With LDA, we obtain for the gold bromide AuBr [P4$_{2}$/ncm, tetragonal] a reciprocal of the direction-averaged inverse hole effective mass of 0.931 m₀.
With r2SCAN, we obtain for the titanium cobalt iridium antimonide Ti$_{4}$CoIr$_{3}$Sb$_{4}$ [P$\bar{4}$3m, cubic] a reciprocal of the direction-averaged inverse hole effective mass of 0.584 m₀ and an energy relative to the composition-weighted average of TiCoSb and TiIrSb in their F$\bar{4}$3m forms of 12.89 meV/atom.
Calculations on Cd3 Se3 Te1 Zn1 [R3m, rhombohedral] with PBE yield a reciprocal of the direction-averaged inverse hole effective mass of 0.157 m₀, a G$_{VRH}$ of 16.45 GPa, a modulus of elasticity (Hill average) of 43.95 GPa, a maximum zone-centre phonon frequency ω$_{max}$ of the modelled cell of 176.2 cm-1, an energy relative to the composition-weighted average of Cd$_{3}$ZnSe$_{4}$ and Cd$_{3}$ZnTe$_{4}$ in their P$\bar{4}$3m forms of 11.54 meV/atom and a Voigt-Reuss-Hill Poisson ratio ν$_{VRH}$ of 0.336.
With PBEsol, we obtain for Cl12 Cs4 Ga1 In1 Li2 [I4/mmm, tetragonal] a reciprocal of the direction-averaged inverse hole effective mass of 1.622 m₀.
Calculations on Al1 As5 Ga7 P2 Sb1 [Pm, monoclinic] with PBEsol (remark: doubtful: the gap is so narrow that the bands may be inverted) yield a reciprocal of the direction-averaged inverse hole effective mass of 0.103 m₀.
With rev-vdW-DF2, we obtain for the hafnium tin sulfide Hf$_{2}$SnS$_{6}$ [C2/m, monoclinic] a reciprocal of the direction-averaged inverse hole effective mass of 0.653 m₀.
With r²SCAN+D3(BJ), we obtain for Ge1 Se8 Sn3 [P2/m, monoclinic] (remark: doubtful) a reciprocal of the direction-averaged inverse hole effective mass of 0.458 m₀.
Calculations on Al4 As2 Ga1 In3 P6 [Pm, monoclinic] with PBEsol yield a reciprocal of the direction-averaged inverse hole effective mass of 0.233 m₀ and an energy relative to the composition-weighted average of Ga$_{2}$Al$_{2}$P$_{3}$As and In$_{2}$Al$_{2}$P$_{3}$As in their Pm forms of 8.840 meV/atom.